[DFT-HSE06] Ga2Pt4TaSc [P-6m2], pressurized to 6 GPa: computed band gap = 0.0 eV